{"formula": "amorphous SiC:H dielectric whose H atomic fraction is 42% (represented by Si40C44H60)", "case": "reaction Si-C + HCl → Si-Cl + H-C of one molecule with one Si-C bond, at one 1.95 Å bond picked as typical, with the attacked Si bonded to 1 H and 3 C, and the leaving C to 4 Si at angles of 108°, 109° and 110° to the bond", "xc": "r2SCAN+rVV10", "remark": "the glass is a bond-switching model", "zero-point correction to the energy of the molecule beside the bond before it reacts (relative to the free gas and the empty glass) [eV]": 0.07, "zero-point correction to the reaction energy (from the free gas and the empty glass) [eV]": 0.17}
{"formula": "amorphous InGaZnO4 surface carrying 6.9 × 10¹⁴ OH/cm²", "case": "band of the O-H stretch of hydrogen-bonded OH bonded to Ga and In (one mode per cell) at the reacting site before the step O-H* + O-AlCl2* → (O)2AlCl* + HCl (earlier: AlCl3 monomer binds at O-H and loses Cl as HCl), 1.2 nm² cell", "xc": "r2SCAN+rVV10", "remark": "such values missed their lab check in r2SCAN+rVV10; one small patch, and a learned potential made the glass; other bonds also changed, which the equation doesn't show; rough for a hydrogen-bonded group", "anharmonic wavenumber (Morse estimate) [cm-1]": 3078}